- NbNa₃S₄ [#217]: GGA-PBEsol average electron effective mass 1.09 m0
- NbWMo3 [Fmm2], +1% biaxial strain in the (001) plane: revPBE cell volume per atom 17 A^3/atom
- Ga₂SeS [#186], -2% [11̄00] uniaxial strain: HSE06@PBE calculated E_gap 1.9 eV
- 4H-carborundum [#186], (0001) biaxial strain, ε_∥ = -3.6%, ε_⊥ = 0: GFN1-xTB (tight binding) hole effective mass (harmonic mean over directions) 1.064 m0, elastic strain energy 51.56 meV/atom, mean in-plane stress (negative in compression) -21.86 GPa; vs expt.: unstrained SiC (4H, P63mc): hole mass 1 m_e (300 K)
- In2GaN3 [P3m1]: r²SCAN G_H 64.45 GPa, E_VRH 169.4 GPa, second-order elastic constant C11 251.5 GPa, second-order elastic constant C12 102.8 GPa, second-order elastic constant C13 89.04 GPa
- CuLuNCl [#156]: GGA-PBEsol formation energy -1.1 eV atom⁻¹
- CrLi₂F₆ [#136]: MACE-MPA-0 (machine-learned potential) bulk modulus K 49 GPa
- cubic aluminium antimonide, (001) biaxial strain, ε_∥ = -3.6%, ε_⊥ = 0: r²SCAN elastic strain energy 32.84 meV/atom, mean in-plane stress (negative in compression) -5.349 GPa
- Hf₂BiKO₆ [#25], -3% [010] uniaxial strain: GGA-PBE calculated E_gap 3.3 eV
- epsilon-iron monosilicide, -2% biaxial strain parallel to (111): r²SCAN+rVV10 calculated E_gap 0.3 eV; vs expt.: unstrained FeSi (B20 (ε), P213): band gap 0.05 eV
- Ag5NiSn2 [Pmm2]: LDA frequency of the lowest Γ-point optical mode (negative values denote imaginary frequencies) 46.86 cm⁻¹
- NiNaKF₄ [#107]: PW91 (remark: doubtful: it includes the strain energy of another functional's geometry) formation energy -2.6 eV atom⁻¹
- NbTi₃ZrN₅ [#107]: LDA N(E) within ~0.2 eV of E_F 0.408 states/eV per atom
- Zn₂Cd₃Mg₃O₈ [#25], +1.5% biaxial strain parallel to (001): r²SCAN calculated min. direct gap 1.593 eV
- AlCdCoRu [#99]: TPSS calculated E_gap 0.0 eV
- InScN₂ [#166]: mBJ hole effective mass (harmonic mean over directions) 0.488 m0